Compound	Symmetry	Functional	Formation energy from the elements [eV per atom]
LiBeN	F-43m, #216	r2SCAN	-0.8
Nd₃As₃Se₂	C2/m, #12	r²SCAN+rVV10	-1.7
olivine-type CaYGaO₄	-	r²SCAN+rVV10	-3.1
Li₃HgZn₂In₃S₉	Cm, #8	r2SCAN	-0.9
La₄V₃SiO₁₆	C2, #5	r²SCAN+U	-3.2
HgCd₂Se₃	Cc, #9	r²SCAN+rVV10	-0.6
Hf₂N₂Te	P4₂/mmc, #131	HSEsol	-1.6
stannite Cu₂ZnGeS₄	-	r2SCAN	-0.6